Ba2GeO4 in #139, fixed Ba2SnO4 cell / HSE06+BSE / index of refraction n at a wavelength of 589 nm accounting for electron-hole attraction: 2.143; vs lab value: unstrained Ba2GeO4 (orthorhombic, Pnma): refractive index 1.87 (at 589 nm, greatest principal value)